Simulation summary

With DFT-PBEsol, we obtain for a neutral Te vacancy in CdZnTe2 [P-4m2] (32-atom cell) an avg. 1NN radial relaxation around the defect (+ outward, − inward) of -0.113 Å and a largest displacement magnitude among host-lattice atoms of 0.853 Å.
Calculations on the (010) surface of ZnBi [Pbca] (7.9 Å film) with DFT-PBEsol yield a CBM depth below vacuum of 4.14 eV.
Calculations on the (11-20) surface of w-BN [P63mc] (5.1 Å film) with DFT-r2SCAN yield an ionization potential of 6.83 eV.
With r2SCANh, we obtain for the (11-20) surface of HgSnCO [R3m] (3.6 Å film) a CBM depth below vacuum of 4.18 eV.
Calculations on the (010) surface plane of Sn2Ge3Se2Te3 [Cm] (film thickness 8.3 Å) with DFT-PBEsol yield a mean distance to the closest neighbouring atom of 2.706 Å, a slab thickness between the outermost nuclei of 6.735 Å and a shortest nearest-neighbor distance of 2.508 Å.
Calculations on the (11-20) surface plane of gray antimony (Sb) (film thickness 10.8 Å) with DFT-PBEsol yield a mean distance to the closest neighbouring atom of 2.840 Å, a slab thickness between the outermost nuclei of 8.373 Å and a shortest nearest-neighbor distance of 2.770 Å.
With DFT-PBEsol, we obtain for a sheet of BaFI an ionization potential of 6.84 eV.
With PBE+D3(BJ), we obtain for the (101) surface plane of ordered Na2S0.5Se0.5 [P4/mmm] (film thickness 11.5 Å) an ionization potential of 3.99 eV.